Calculated properties

amorphous SiO$_{2}$ with 1.4 free OH per nm², reaction Si(acac)* + Hacac(g) → Si(acac)2* + H* (on O) at a top Si atom (originally bonded to 4 O), 1.45 nm² slab cell by ωB97M-V//r2SCAN+rVV10 (remark: not checked against measurements; a state may be metastable; another Si also takes a fifth neighbour, which the equation doesn't show; crowded by its periodic images; one patch of a glass that a learned potential made; the site is in a strained three-membered ring; the surface is metastable, as it has a lower form) => reaction energy of the ligand's uptake -0.79 eV
a-In–Ga–Zn–O with cation ratio In:Ga:Zn = 1:4:1, O atom (bonded to 1 In, 1 Ga and 1 Zn; 3.43 Å from the defect) at an O vacancy (charge +2; the missing O was bonded to 1 In and 2 Ga; nearest metals Ga at 2.6 Å, In at 2.6 Å, Ga at 2.8 Å, Ga at 3.0 Å and Ga at 3.2 Å) by r2SCAN (remark: such values missed their lab check; a learned potential made the glass) => quadrupole coupling C_Q of ¹⁷O 5.23 MHz, field-gradient asymmetry η 0.68
ordered Hf$_{0.5}$Zr$_{0.5}$O$_{2}$ (space group Pc), Co incorporated on the Hf sublattice, polar orthorhombic phase, Hf and Zr in alternate (001) planes, charge -1, spin 2, about C1 symmetry, nucleus: O with 1 Co at 2.01 Å, 1 Hf at 2.02 Å and 1 Zr at 2.13 Å, 2.01 Å from the atom with the most spin by HSE06 => net p spin on the atom (in its PAW sphere) 0.102 electrons
adsorbed iron cluster of 4 atoms on clean AlN(10$\bar{1}$0), adsorption only, no surface reaction by PBEsol (remark: the same calculation in r2SCAN+rVV10 missed its lab check; the flat form isn't level) => energy of the heaped or upright form less the flat-lying form 0.28 eV
AlSb (F-43m) with Se on 6.25% of the Sb sites (1.1×10²¹ cm⁻³), periodic array of neutral dopants, at the undoped r2SCAN+rVV10 lattice, no spin-orbit coupling by HSE06 on r2SCAN geometries (remark: not checked against measurements; its carriers are neither clearly free nor bound) => band velocity relative to the undoped band's (corrected for the array's band folding, conduction band, at the level that one electron per dopant would reach) 0.91, spectral weight kept by the unfolded band (conduction band, at the level that one electron per dopant would reach) 61 %, share of the band on Se (conduction band, at the level that one electron per dopant would reach) 7.7 %, share of the band on the replaced atom before doping (conduction band, at the level that one electron per dopant would reach) 3.4 %
single F-for-O substitution in an amorphous oxide with cation composition In:Ga:Zn = 2:1:1, avg. over sites by HSE06 (relaxed in HSE06) + transition-state theory with r2SCAN prefactors (remark: a learned potential made the glass; not checked against measurements; a lower hop is often missed; one hop doesn't show how mobile it is) => log10 of the lowest-barrier hop's rate per second (charge +1, F moves to another place, at 100 °C) -11.6, log10 of the lowest-barrier hop's rate per second (charge +1, F moves to another place, at 250 °C) -4.4, log10 of the lowest-barrier hop's rate per second (charge +1, F moves to another place, at 400 °C) -0.4
baddeleyite-type HfO$_{2}$, Sn–N complex ($\mathrm{Sn_{Hf}}$–$\mathrm{N_{O}}$), charge +2, spin 1/2, on the O site with 3 Hf at a mean 2.08 Å, about C1 symmetry, nucleus: Hf with 7 O at 2.03 to 2.25 Å, 3.08 Å from the atom with the most spin by HSE06 (remark: the isotropic part lacks core polarization) => isotropic ¹⁷⁷Hf hyperfine coupling a 25.7 MHz, axial ¹⁷⁷Hf hyperfine coupling b (A∥ = a + 2b) 2.66 MHz
monoclinic Ga$_{2}$O$_{3}$, S–N complex ($\mathrm{S_{O}}$–$\mathrm{N_{O}}$), charge 0, spin 1/2, on the O site with 3 Ga at a mean 1.91 Å and the O site with 3 Ga at a mean 1.87 Å, about C1 symmetry, nucleus: Ga with 2 O at 1.82 to 1.84 Å, 1 N at 1.86 Å and 1 S at 2.19 Å, 1.86 Å from the atom with the most spin by DD-PBE0 on HSE06 geometries (remark: this charge is never the stable one) => quadrupole coupling eQVzz/h of ⁶⁹Ga -21.6 MHz, net spin on the atom (in its Voronoi cell) -0.003 electrons
a-In–Ga–Zn–O with cation ratio In:Ga:Zn = 3:2:1, O atom (neighbours Ga at 1.84 Å (which has 4 O), Ga at 2.00 Å (5 O), Zn at 2.05 Å (4 O), Zn at 2.18 Å (5 O)), defect-free, melt-quenched sample 7 by r2SCAN ΔSCF (remark: not checked against measurements; a learned potential made the glass) => core-level O 1s binding-energy shift (relative to its element's mean in the defect-free film) 0.09 eV
decomposition of CO$_{2}$* to CO* + O* on Al/Co-terminated CoAl(110) preloaded with 6.6 CO/nm², slab cell with a surface area of 0.91 nm² by r2SCAN+rVV10//rev-vdW-DF2 (remark: not checked against measurements; the layer rearranges into a higher form than its reference, and a lower one may exist; the energy of spin polarization is rev-vdW-DF2's; the slab's lower magnetic state isn't used) => reaction energy (each species adsorbed separately) -1.57 eV
lone Al adatom at a step of Nb(110) whose edge runs along a close-packed row by PBEsol (remark: the same calculation in r2SCAN+rVV10 missed its lab check on barriers) => hopping barrier on the upper terrace 0.262 eV, hopping barrier along the step's foot 0.401 eV, barrier for descending the step by a hop, from its upper edge 0.918 eV, Ehrlich-Schwoebel barrier by a hop (descent saddle less terrace saddle) 0.597 eV, barrier for descending the step by exchange, from its upper edge 0.449 eV, Ehrlich-Schwoebel barrier by exchange (descent saddle less terrace saddle) 0.128 eV
amorphous InGaO_x (In/Ga = 1/1), H atom (of a hydroxyl; nearest O at 0.976 and 2.20 Å; its O has In at 2.16 Å (which has 5 O), In at 2.36 Å (6 O)) at interstitial H (charge +1; as a hydroxyl; nearest metals In at 2.6 Å, In at 2.6 Å, In at 3.0 Å, In at 3.4 Å and In at 3.4 Å) by LAK on r2SCAN geometries (remark: such values missed their lab check, which had only other elements; a learned potential made the glass) => quadrupole coupling C_Q of ²H 0.271 MHz, field-gradient asymmetry η 0.06
gas-phase dissociative ionization e⁻ + InMe3(NHMe2) → InMe2(NHMe2)⁺ + CH3 + 2 e⁻ by CCSD(T)//ωB97X-D3(BJ) (remark: not checked against measurements) => thermochemical threshold energy at 0 K 7.81 eV
aqueous [Cd(H3SiO4)(OH)(H2O)4], distorted octahedral, singlet, ligand bound by 1 O, protonated at O ×3; ligand, in any protonation state: silicate by ωB97M-V/SMD//B3LYP-D4 with no outer waters => Wiberg bond order from Cd to the ligand's O 0.12, Wiberg bond order from Cd to hydroxide 0.21, lowest Wiberg bond order from Cd to water 0.06, highest Wiberg bond order from Cd to water 0.10
zinc-blende GaP (space group F-43m), Pt on Ga's site, net spin 1 μB at charge -2 and 0 μB at charge -3 by HISS (remark: this method missed its lab check) => transition level above valence band (-2/-3) 2.40 eV, transition level below conduction band (-2/-3) 0.14 eV
the reaction C2* → 2 C* on Ru/Si-terminated CsCl-type RuSi(110) precovered with 12.3 Si per nm², 0.97 nm² cell by optB88-vdW//rev-vdW-DF2 (remark: the same calculation in rev-vdW-DF2 missed its lab check on clean surfaces' barriers; the saddle has no imaginary mode on a rigid slab) => reverse activation barrier from the separately adsorbed products 1.47 eV
monoclinic (P21/c) ZrO2 with Ge on 6.25% of the cation sites and Ti on 6.25% of the cation sites, stress-free, one quasi-random Zr28Ge2Ti2O64 cell by PBEsol (remark: not checked against measurements) => shortest edge of the pseudocubic cell 5.092 Å, middle edge of the pseudocubic cell 5.143 Å, longest edge of the pseudocubic cell 5.308 Å
elementary step *NiN → *Ni + *N on the Al-terminated (10$\bar{1}$1) surface of Ni$_{2}$Al$_{3}$ by harmonic transition-state theory on rev-vdW-DF2 (remark: this method missed its lab check on barriers; the saddle has no imaginary mode on a rigid slab; the saddle is mainly another motion than the bond's breaking) => log10 of the forward rate constant in s⁻¹ (200 °C) 12.4, log10 of the forward rate constant in s⁻¹ (300 °C) 12.4, log10 of the forward rate constant in s⁻¹ (400 °C) 12.4, log10 of the backward rate constant in s⁻¹ (300 °C, per site at unit coverages) -2.3
sapphire (Al$_{2}$O$_{3}$), Ag incorporated on the Al sublattice, total magnetic moment 2 μB for q = 0 and 1 μB for q = -1 by HISS + one-dimensional multiphonon theory with HSE06 coupling (remark: the carrier changes its orbital on the way; other routes probably dominate; depends on where the coupling is taken; such values missed their lab check badly, and real capture can be far faster) => direct multiphonon capture cross-section at 300 K (hole capture at charge -1) 7.7e-24 cm²
amorphous InZnO_x (In/Zn = 1/2), O atom (bonded to 1 In and 3 Zn; 3.23 Å from the defect) at interstitial H (charge -1; as H on metal; nearest metals Zn at 1.6 Å, In at 1.9 Å, Zn at 2.1 Å, Zn at 2.6 Å and Zn at 3.2 Å) by r2SCAN (remark: not checked against measurements; a learned potential made the glass; usually not the lowest form at this charge; without the cell's charged background, about 0.2 eV higher per unit of positive charge; with the core hole its sign may differ) => initial-state O 1s binding-energy shift (relative to its element's mean in the defect-free film) -0.04 eV, initial-state O 1s binding-energy shift (relative to the same atom without the defect) -0.10 eV
a-In–Ga–Zn–O with cation ratio In:Ga:Zn = 3:1:2, In atom (bonded to 6 O; 3.69 Å from the defect) at an O vacancy holding one H (charge -1; as H on metal; the missing O was bonded to 1 In and 2 Zn; nearest metals Zn at 1.8 Å, In at 1.9 Å, Zn at 1.9 Å, In at 3.1 Å and Ga at 3.5 Å) by r2SCAN (remark: such values missed their lab check, which had only other elements; a learned potential made the glass; it may ionize in a larger cell; metals trap two of the electrons, and in HSE06 such forms are almost never as stable as charge +1) => quadrupole coupling C_Q of ¹¹⁵In -255 MHz, field-gradient asymmetry η 0.49
dissociation of adsorbed SiFI3 into adsorbed SiI3 and F on Si/Ti-terminated C54 TiSi2(131) (a < b < c setting) by r2SCAN+rVV10//rev-vdW-DF2 (remark: the same calculation in rev-vdW-DF2 missed its lab check; the path may rise further; it probably has a faster way to split; only an estimate, as no saddle converged) => energy of the transition state relative to the gas-phase reactant -1.89 eV
a-In–Ga–Zn–O with cation ratio In:Ga:Zn = 2:1:2, O atom (neighbours Zn at 1.93 Å (which has 4 O), In at 2.09 Å (5 O), In at 2.09 Å (5 O), In at 2.41 Å (6 O)), defect-free quenched configuration #2, spectral broadening 1 eV, measured ZnO peak used as the energy calibration standard by LAK with a full core hole on r2SCAN geometries (remark: such values missed their lab check; a learned potential made the glass) => onset of the O K-edge absorption (where the cross-section reaches 0.25 Mb) 531.37 eV, centroid of the O K-edge absorption (over 528 to 548 eV) 538.59 eV, peak energy of the O K-edge absorption (1st of 4 peaks) 532.4 eV, peak energy of the O K-edge absorption (2nd of 4 peaks) 534.4 eV, peak energy of the O K-edge absorption (3rd of 4 peaks) 539.2 eV, peak energy of the O K-edge absorption (4th of 4 peaks) 543.2 eV
amorphous Si3N4 with 4.3 F and 4.3 NH per nm², etch step (*N)3SiF + FNO(g) → (*N)2SiF2 + *N(NO) (FNO breaking the Si-N back bond), at the Si that starts bonded to F at 1.58, N at 1.73, N at 1.77 and N at 1.80 Å, whose 1.77 Å bond breaks, 1.16 nm² cell by r2SCAN+rVV10 (remark: one patch of a glass that a learned potential made; one site of one small amorphous model; the saddle may be that of another motion; the surface is metastable, as it has a lower form) => zero-point correction to the activation barrier (from the adsorbed state) 0.00 eV, zero-point correction to the transition-state energy (relative to the separated reactants) 0.03 eV
H-terminated Si(100)-(2×1) with one H per dimer atom, reaction Si-H* + Cu(dmap)2 → Si-Cu(dmap)* + Hdmap (ligand exchange on a hydrogen-ended surface; dmap = 1-dimethylamino-2-propoxo), in-plane supercell area 1.18 nm² by r2SCAN+rVV10 => zero-point correction to the adsorption energy before reaction 0.00 eV, zero-point correction to the reaction energy (from the separated reactants to the separated products) 0.10 eV
free-standing (001) slab of tetragonal (P42/nmc) ZrO$_{2}$ with 6 cation layers, 1 oxygen per 26 Å² of each face exchanged for 2 chlorine apiece, indices for lattice parameters 3.6, 3.6 and 5.2 Å by one-shot HSE06 on r2SCAN+rVV10 orbitals and geometries (remark: not checked against measurements; the bare film is only metastable; it may have no barrier to the lower form; only metastable) => energy change from the bare film (per O replaced by 2 Cl, taking up HCl and giving off H2O, negative if favorable) -0.150 eV, change in ionisation energy from the bare film (from the bulk band edge, mean of both faces) 1.31 eV
amorphous Zn2SiO4, reaction Si-O + CH3OH → Si-OCH3 + H-O of one molecule with one Si-O bond, at one 1.62 Å bond picked as typical, with the attacked Si bonded to 4 O, and the leaving O to 1 Si and 2 Zn at angles of 120° and 141° to the bond by r2SCAN+rVV10 (remark: this method missed its lab check on reaction energies; a learned potential made the glass; other bonds change too; the search is unsure in glasses with a metal) => reaction energy (from the free gas and the empty glass, negative if favourable) 1.52 eV
a-In–Ga–Zn–O with cation ratio In:Ga:Zn = 10:1:1, O atom (bonded to 2 In and 1 Zn; 3.56 Å from the defect) at an O vacancy (charge 0; the missing O was bonded to 3 In; nearest metals In at 2.1 Å, In at 2.2 Å, In at 2.8 Å, In at 3.6 Å and In at 3.6 Å) by r2SCAN (remark: such values missed their lab check; a learned potential made the glass; it may ionize in a larger cell; includes a lasting rearrangement of the glass) => quadrupole coupling C_Q of ¹⁷O 4.78 MHz, field-gradient asymmetry η 0.67
Al(CH3O)(CH3)2 adsorbed on Al-terminated D023-ZrAl3(110) by rev-vdW-DF2 (remark: this method missed its lab check; some starts fell apart, so it may be short-lived) => adsorption energy (negative if bound) -1.94 eV, formation energy (against Al(s), CH4(g), H2O(g) and H2(g)) -0.29 eV
Ru(chd)(CO)3 adsorbed on Ru(10-15) precovered with 5.9 CO per nm², 1.69 nm² cell, chd: 1,3-cyclohexadiene by RPBE//rev-vdW-DF2 (remark: the same calculation in rev-vdW-DF2 missed its lab check on clean surfaces; an adsorbed state may be short-lived; it may split as it lands; it binds differently on the clean surface) => change in adsorption energy from the clean surface (positive if weaker) 1.40 eV
extra Ir atom in low-density amorphous SiO$_{2}$, net charge 0, mean of per-cell minimum-energy sites by HSE06 on r2SCAN geometries (remark: not checked against measurements; the glass is a bond-switching model) => solution energy (against a free Ir atom) -2.04 eV
amorphous BN with sp² bonding, reaction B-N + H2S → B-SH + H-N of one molecule with one B-N bond, representative scissile bond of 1.42 Å, attacked B center 3-fold coordinated by N, departing N 3-fold by B, angled 102° and 115° from that bond by r2SCAN on r2SCAN+rVV10 geometries (remark: the same calculation in r2SCAN+rVV10 missed its lab check on reaction energies; the glass is a bond-switching model; the attacked bond doesn't fully break) => reaction energy (from the free gas and the empty glass, negative if favourable) 1.17 eV